According to optB86b-vdW, Au4P2S6 (P1) has a density of 6.65 g/cm³ and an energy above competing phases of 20 meV/atom. According to DFT (r2SCAN), MgNi₈ (P4/mmm, tetragonal) has a density of 8.26 g/cm³, an energy above competing phases of 49 meV/atom, a cohesive energy of 4.33 eV/atom and a states at Fermi level of 0.92 per eV per atom. According to r2SCAN+rVV10, Br₃CuRb (Pbcn, orthorhombic) has a density of 4.47 g/cm³, an energy above competing phases of 12 meV/atom and a cohesive energy of 2.94 eV/atom. At the DFT (r2SCAN) level, Cu₄F₁₈Mn₅ (C2, monoclinic) shows a density of 4.43 g/cm³, an energy above competing phases of 31 meV/atom and a cohesive energy of 4.17 eV/atom. At the DFT (r2SCAN) level, CuFe₃Na₂O₈ (C2/m, monoclinic) shows a density of 4.09 g/cm³ and a cohesive energy of 4.48 eV/atom. According to LAK, NaPZn (P4/nmm, tetragonal) has a density of 3.51 g/cm³ and an energy above competing phases of 28 meV/atom. According to r2SCAN+U, CoO₃Pt (R3̄, rhombohedral) has a density of 9.28 g/cm³ and an energy above competing phases of 55 meV/atom. At the r2SCAN+rVV10 level, ClCuMoTe₂ (P3̄m1, trigonal) shows a density of 6.50 g/cm³, an energy above competing phases of 92 meV/atom and a cohesive energy of 3.68 eV/atom.